Calculated properties

O<sub>2</sub> as a molecular interstitial in a low-density model of amorphous InGaZnO<sub>4</sub> at 5.24 g/cm³, defect charge state 0, spin-1 O<sub>2</sub> molecule, neither O metal-bound by r2SCAN (remark: a learned potential made the glass) => O–O bond length 1.205 angstrom, harmonic wavenumber of the highest localised defect vibration (host immobilised) 1604 cm⁻¹, avg. Bader charge per atom of that O -0.03 e